{"compound": "amorphous SiO2 with 4.1 OH per 100 Å² of surface", "system": "imidazole adsorbed, 1.45 nm² cell", "method": "transition-state theory on optB88-vdW//r2SCAN+rVV10", "remark": "not checked against measurements; one patch of a glass that a learned potential made; the slab has a lower form", "kB T² d ln k_des/dT for molecular desorption at 250 °C [eV]": 1.35, "log10 of the rate coefficient for molecular desorption in s⁻¹ at 150 °C": 0.9, "log10 of the rate coefficient for molecular desorption in s⁻¹ at 250 °C": 4.0, "log10 of the rate coefficient for molecular desorption in s⁻¹ at 350 °C": 6.1, "log10 of the rate coefficient for molecular desorption in s⁻¹ at 450 °C": 7.5}
{"compound": "amorphous Al2O3 with 7.2 OH per 100 Å² of surface", "system": "bis(ethylcyclopentadienyl)ruthenium adsorbed on a full inhibitor layer of aniline (bound by aniline + OH* → C6H6N* + H2O; 4.5 per nm²), less one molecule per cell,, 1.11 nm² cell", "method": "transition-state theory on rev-vdW-DF2//r2SCAN+rVV10", "remark": "not checked against measurements; crowded by its periodic images; one patch of a glass that a learned potential made; the slab has a lower form; with estimated vibrations", "kB T² d ln k_des/dT for molecular desorption at 250 °C [eV]": 0.55, "log10 of the rate coefficient for molecular desorption in s⁻¹ at 150 °C": 11.7, "log10 of the rate coefficient for molecular desorption in s⁻¹ at 250 °C": 12.9}
{"compound": "amorphous TiO2 with 4.1 OH per 100 Å² of surface", "system": "aniline adsorbed, 1.46 nm² cell", "method": "transition-state theory on HSE06-D3(BJ)//r2SCAN+rVV10", "remark": "not checked against measurements; one patch of a glass that a learned potential made", "kB T² d ln k_des/dT for molecular desorption at 250 °C [eV]": 1.32, "log10 of the rate coefficient for molecular desorption in s⁻¹ at 150 °C": 2.2, "log10 of the rate coefficient for molecular desorption in s⁻¹ at 250 °C": 5.2, "log10 of the rate coefficient for molecular desorption in s⁻¹ at 350 °C": 7.2, "log10 of the rate coefficient for molecular desorption in s⁻¹ at 450 °C": 8.7}
{"compound": "a-Si3N4 with 4.3 NH2/nm² and 4.3 NH/nm²", "system": "trichloro(propyl)silane adsorbed, 1.16 nm² cell", "method": "transition-state theory on HSE06-D3(BJ)//r2SCAN+rVV10", "remark": "not checked against measurements; one patch of a glass that a learned potential made; the slab has a lower form", "kB T² d ln k_des/dT for molecular desorption at 250 °C [eV]": 0.73, "log10 of the rate coefficient for molecular desorption in s⁻¹ at 150 °C": 8.8, "log10 of the rate coefficient for molecular desorption in s⁻¹ at 250 °C": 10.4, "log10 of the rate coefficient for molecular desorption in s⁻¹ at 350 °C": 11.6, "log10 of the rate coefficient for molecular desorption in s⁻¹ at 450 °C": 12.3}
{"compound": "hydroxylated m-ZrO2(-111) with 4.5 × 10¹⁴ bridging OH/cm²", "system": "HfCl4 adsorbed on a full inhibitor layer of trimethoxy(propyl)silane (bound by Si(nPr)(OMe)3 + H* → SiC5H13O2* + CH4O; 2.3 per nm²), less one molecule per cell,, 1.33 nm² cell", "method": "transition-state theory on ωB97M-V//r2SCAN+rVV10", "remark": "not checked against measurements; with estimated vibrations", "kB T² d ln k_des/dT for molecular desorption at 250 °C [eV]": 3.40, "log10 of the rate coefficient for molecular desorption in s⁻¹ at 150 °C": -23.3, "log10 of the rate coefficient for molecular desorption in s⁻¹ at 250 °C": -15.5, "log10 of the rate coefficient for molecular desorption in s⁻¹ at 350 °C": -10.3}
{"compound": "Mo(110) (clean surface)", "system": "tetrakis(dimethylamido)hafnium adsorbed on a full inhibitor layer of (dimethylamino)trimethylsilane (bound by SiMe3(NMe2) → SiC5H14N* + ½ H2; 2.0 per nm²), less one molecule per cell,, 1.54 nm² cell", "method": "transition-state theory on r2SCAN+rVV10", "remark": "not checked against measurements; with estimated vibrations", "kB T² d ln k_des/dT for molecular desorption at 250 °C [eV]": 2.58, "base-10 logarithm of the Arrhenius A factor for non-dissociative desorption in s⁻¹ at 250 °C": 23.1, "log10 of the rate coefficient for molecular desorption in s⁻¹ at 150 °C": -7.7, "log10 of the rate coefficient for molecular desorption in s⁻¹ at 250 °C": -1.8, "log10 of the rate coefficient for molecular desorption in s⁻¹ at 350 °C": 2.2}
{"compound": "bare Cu(111)", "system": "(cyclopentadienyl)tris(dimethylamido)hafnium adsorbed on a full inhibitor layer of acetylacetone (enol) (bound by Hacac → C5H7O2* + ½ H2; 2.7 per nm²), less one molecule per cell,, 1.48 nm² cell", "method": "transition-state theory on rev-vdW-DF2//r2SCAN+rVV10", "remark": "not checked against measurements; with estimated vibrations", "kB T² d ln k_des/dT for molecular desorption at 250 °C [eV]": 0.82, "log10 of the rate coefficient for molecular desorption in s⁻¹ at 150 °C": 9.3, "log10 of the rate coefficient for molecular desorption in s⁻¹ at 250 °C": 11.2, "log10 of the rate coefficient for molecular desorption in s⁻¹ at 350 °C": 12.5}
{"compound": "bare W(110)", "system": "tetrakis(dimethylamido)hafnium adsorbed on a full inhibitor layer of benzenethiol (bound by PhSH → C6H5* + S* + ½ H2; 2.0 per nm²), less one molecule per cell,, 1.48 nm² cell", "method": "transition-state theory on rev-vdW-DF2//r2SCAN+rVV10", "remark": "not checked against measurements; with estimated vibrations", "kB T² d ln k_des/dT for molecular desorption at 250 °C [eV]": 1.40, "log10 of the rate coefficient for molecular desorption in s⁻¹ at 150 °C": 7.0, "log10 of the rate coefficient for molecular desorption in s⁻¹ at 250 °C": 10.2, "log10 of the rate coefficient for molecular desorption in s⁻¹ at 350 °C": 12.3}